r2SCAN meta-GGA gives WMo5N3 (tungsten molybdenum nitride) (space group P3m1) (under biaxial strain of +3% in the (0001) plane) an out-of-plane strain ε_⊥ for the (0001) orientation of -2.720 %. rSCAN predicts that TaNiGa (space group P-62m) has a calculated E_g of 0.00 eV. DFT (PBEsol) predicts that Fe1 O6 Rb2 Se2 (space group R-3m) (in the unit cell of K2FeSe2O6) has an average nearest-neighbor distance of 1.943 angstrom and a ⟨d_NN⟩ (Rb site, 3-fold coordination) of 2.767 angstrom. In experiments on UO3 (phase not stated), the band gap is 2.3 eV. SOGGA11-X gives eta-uranium trioxide a calculated E_g of 6.17 eV. HSE06 hybrid DFT predicts that Mg1 Pb5 Se3 Te3 (space group P3m1) (under biaxial strain of -4.5% in the (11-20) plane) has a calculated E_g of 0.47 eV. DFT (PBEsol) gives Ir8Pt intermetallic (space group I4/mmm) a second-order elastic constant C33 of 618.7 GPa, a second-order elastic constant C44 of 257.0 GPa, a Voigt-Reuss-Hill Poisson ratio ν_VRH of 0.252, an isotropic aggregate V_P of 5.450 km/s, a transverse acoustic velocity v_T in polycrystalline form of 3.138 km/s and a Debye characteristic temperature from elastic data of 428.9 K. vdW-DF-cx gives Hf3ZrO8 (space group I-42m) an effective mass of electrons of 0.86 m₀. PBE0 predicts that Ag2InAsSe4 (space group I-4) has a calculated E_g^dir of 2.390 eV.